Calculated properties

| formula | symmetry | functional | volume [Å³ per atom] |
|---|---|---|---|
| VS2 (vanadium disulfide) | P1 | r2SCAN+U+rVV10 | 18.6 |
| W2MnKO8 | P-1 | r2SCAN+U | 13.0 |
| OsTi2O6 | P-421m | r2SCAN | 10.6 |
| Be4MgSe2S3 | Cmc21 | r2SCAN+rVV10 | 16.9 |
| Ag16Cd7GaMoSi7Te8Se24 | Cm | r2SCAN+rVV10 | 26.3 |
| Ti10N13 | C2/m | r2SCAN | 10.5 |
| Ni8Nd8Sr3Sb8Te3 | Imm2 | r2SCAN+rVV10 | 25.2 |
| W8AgCa7O32 | P-4 | r2SCAN+U+rVV10 | 12.7 |
| Tl2GeO3 | P-1 | HSEsol | 18.9 |
| Ga2IrLa | Cmcm | r2SCAN | 20.4 |
| PdLa2 | Pnma | r2SCAN | 29.3 |
| AlBeHgCuTe4 | P2221 | r2SCAN+rVV10 | 27.4 |
| Ir3LuGe2 | Imma | LDA | 16.2 |
| Cr7Mg5O16 | Cmm2 | r2SCAN | 10.3 |
| GdIn7Se20 | P1 | r2SCAN+rVV10 | 28.7 |
| ScInGaO2 | R-3m | r2SCAN | 16.2 |
| CuSr6Ba23O30 | P1 | PBE0 | 20.2 |
| Sc15K7S18 | R-3 | r2SCAN+rVV10 | 25.4 |
| Cu(HSO4)2 (copper(II) hydrogen sulfate) | P21/c | r2SCAN+U+rVV10 | 10.7 |
| SnPt6Sb | P4mm | r2SCAN | 17.4 |
| Cu3PSe3S | Cm | r2SCAN | 19.6 |
| Ac2ZnO4 | Pnma | HSE06 | 18.8 |
| Ce3P4O16 | P-1 | r2SCAN+U | 12.5 |
| NiPt17S36 | P-1 | HSE06+D3 | 17.9 |